BiRhRuO6 (space group P42nm)
functional: HSE06
calculated E_gap: 0.80 eV

Ca6P3N (space group R-3)
functional: r2SCAN+rVV10
Vzz(P): -1.63 ×10²¹ V/m²
quadrupole asymmetry parameter for phosphorus: 0.92